DFT results

- interstitial O near the interface of SiO2 on the polar faces of GaN, 0.8 Å into the amorphous SiO2 from interface 1, the Ga face, (0001), of GaN against SiO2, bonded to 2 Ga + 1 Si at charge +1, bonded to 1 Ga + 1 Si at charge -2: HSE06 (remark: one site in one model; the defect moves or rebonds away from this site; this method missed its lab check) isotropic O-17 hyperfine coupling of the atom with the most spin (charge state -1) -29.4 MHz
- Ga_Hf near the a-HfO2/a-In3GaZn2O8 interface, 1.4 Å deep in the a-HfO2 layer measured from interface 1, bonded to 6 O: HSE06 (remark: one site in one model; this method missed its lab check) isotropic O-17 hyperfine coupling of the atom with the most spin (charge state 0) -49.8 MHz
- C occupying one Si site near the interface between (1-100)-oriented 4H-SiC and its SiO2 overlayer, 5.8 Å deep in the a-SiO2 layer measured from interface 1, bonded to 4 O: HSE06 (remark: one site in one model; its depth differs with its charge; this method missed its lab check) isotropic O-17 hyperfine coupling of the atom with the most spin (charge state +1) -37.2 MHz
- Zn_Al near the a-Al2O3/a-InGa3Zn2O8 interface, 0.2 Å deep in the a-InGa3Zn2O8 layer measured from interface 1, bonded to 5 O: HSE06 (remark: one site in one model; this method missed its lab check) isotropic O-17 hyperfine coupling of the atom with the most spin (charge state 0) -76.7 MHz
- extra O atom at an interstitial site near the amorphous HfO2/amorphous SiO2 interface, distance to interface 2 = 3.4 Å, in a-HfO2, CN(O) = 2 at q = +2, CN(Hf) = 4 at q = -2: HSE06 (remark: one site in one model; this method missed its lab check) isotropic O-17 hyperfine coupling of the atom with the most spin (charge state -1) -56.3 MHz
- extra O atom at an interstitial site near the amorphous HfO2/amorphous InGa3Zn2O8 interface, located 0.1 Å inside the amorphous HfO2 layer from interface 2, coordinated by 1 In + 2 O at charge +2 and by 2 Ga + 1 In + 1 Zn at charge -2: HSE06 (remark: one site in one model; the defect moves or rebonds away from this site; this method missed its lab check) isotropic O-17 hyperfine coupling of the atom with the most spin (charge state -1) -64.1 MHz
- O_i near the interface between amorphous Al2O3 and β-Ga2O3(-201), 0.7 Å into the β-Ga2O3 from interface 1, bonded to 3 Ga at charge +1, bonded to 3 Ga at charge -2: HSE06 (remark: one site in one model; its depth differs with its charge; this method missed its lab check) isotropic O-17 hyperfine coupling of the atom with the most spin (charge state -1) -45.1 MHz
- defect complex of an indium vacancy and an added hydrogen atom near the a-HfO2/a-In2O3 heterointerface, z = 0.8 Å into amorphous In2O3, with z = 0 at interface 1: HSE06 (remark: one site in one model; this method missed its lab check) isotropic O-17 hyperfine coupling of the atom with the most spin (charge state -1) -53.9 MHz